Within HSE12s, the (110) surface of TiNi4Al5 [P4/mmm] (8.0 Å film) (remark: doubtful: it includes the strain energy of another functional's geometry) is found to have an E_surf of 1.83 J/m2.

Within DFT (r2SCAN), the (110) face of Mg-Ta-Ni compound MgTaNi2 [P4/mmm] (6.5 Å thick film) is found to have an E_surf of 1.80 J/m2.

Within hybrid DFT (HSE06), the (110) face of magnesium vanadium oxide MgVO3 [Cmcm] (9.3 Å thick film) is found to have an E_surf of 1.28 J/m2.

The (100) face of gallium aluminum arsenide GaAl4As5 [I-4m2] (6.0 Å thick film) was studied in DFT (PBEsol), where its E_surf equals 0.84 J/m2.

Within hybrid DFT (HSE06), the (110) face of Hf-Ta-Ru compound Hf2TaRu [P4/mmm] (4.5 Å thick film) (remark: doubtful: it includes the strain energy of another functional's geometry) is found to have an E_surf of 2.00 J/m2.

The (001) surface of Hf3CoGe2 [Pnma] (5.1 Å film) was studied in r²SCAN+rVV10 (remark: doubtful: it includes the strain energy of another functional's geometry), where its E_surf equals 2.08 J/m2.

The (001) surface of RuGeSi [P4/nmm] (10.7 Å film) was studied in MS2 (remark: doubtful: it includes the strain energy of another functional's geometry), where its E_surf equals 1.28 J/m2.

Within vdW-DF2, the (010) face of Ca-Pd-Sn compound Ca3Pd4Sn2 [C2/m] (4.5 Å thick film) (remark: doubtful: it includes the strain energy of another functional's geometry) is found to have an E_surf of 0.64 J/m2.

The (100) face of Sr-Au-Sn compound SrAu2Sn2 [P4/nmm] (7.0 Å thick film) was studied in DFT (PBEsol), where its E_surf equals 0.77 J/m2.

Within EAM (force field), the (110) face of Mg-Ag-Cu compound MgAg2Cu [Fm-3m] (6.7 Å thick film) is found to have an E_surf of 0.75 J/m2.

Within DFT (r2SCAN), the (110) face of V-Pd-Au compound VPdAu [I4mm] (13.6 Å thick film) is found to have an E_surf of 1.34 J/m2.

The (10-10) surface of Ti3Mo3Ge2Si [P-62m] (12.0 Å film) was studied in hybrid DFT (HSE06) (remark: doubtful: it includes the strain energy of another functional's geometry), where its E_surf equals 2.25 J/m2.

The (110) face of Ti-Nb compound TiNb4 [C2/m] (13.0 Å thick film) was studied in optB86b-vdW (remark: doubtful: it includes the strain energy of another functional's geometry), where its E_surf equals 2.60 J/m2.

The (001) surface of CsZnI3 [C2/m] (12.3 Å film) was studied in hybrid DFT (HSE06), where its E_surf equals 0.03 J/m2.

The (100) face of U-Ni-Sn compound U2Ni2Sn [P4/mbm] (10.0 Å thick film) was studied in MACE-MPA-0 (machine-learned potential), where its E_surf equals 1.61 J/m2.

The (100) surface of CaMg2Cu2 [I4/mmm] (4.2 Å film) was studied in DFT (r2SCAN), where its E_surf equals 0.87 J/m2.

The (110) face of hafnium titanium antimonide HfTi2Sb [Cmcm] (7.6 Å thick film) was studied in DFT-LDA (remark: doubtful: it includes the strain energy of another functional's geometry), where its E_surf equals 2.27 J/m2.

Within HISS, the (11-20) face of Pb2SnSSe2 [P-3m1] (8.5 Å thick film) (remark: doubtful: it includes the strain energy of another functional's geometry) is found to have an E_surf of 0.19 J/m2.

The (100) face of Ag-Al compound Ag2Al [C2/m] (4.9 Å thick film) was studied in DFT (r2SCAN), where its E_surf equals 1.07 J/m2.

Within vdW-DF, the (100) surface of Sr2Mn3As2O2 [I4/mmm] (3.9 Å film) (remark: doubtful: it includes the strain energy of another functional's geometry) is found to have an E_surf of 0.98 J/m2.

The (10-10) face of Sc-Ru-Pt compound Sc3RuPt2 [P-3m1] (3.9 Å thick film) was studied in hybrid DFT (HSE06) (remark: doubtful: it includes the strain energy of another functional's geometry), where its E_surf equals 1.78 J/m2.

The (010) surface of ScZrCoSi2 [C2/m] (7.7 Å film) was studied in DFT-LDA (remark: doubtful: it includes the strain energy of another functional's geometry), where its E_surf equals 2.61 J/m2.

Within hybrid DFT (HSE06), the (100) surface of Hf2Zr3Rh3 [Immm] (8.5 Å film) (remark: doubtful: it includes the strain energy of another functional's geometry) is found to have an E_surf of 2.03 J/m2.

Within r²SCAN+SOC, the (110) face of hafnium zirconium carbide Hf4ZrC5 [I4/mmm] (6.9 Å thick film) (remark: doubtful: it includes the strain energy of another functional's geometry) is found to have an E_surf of 1.87 J/m2.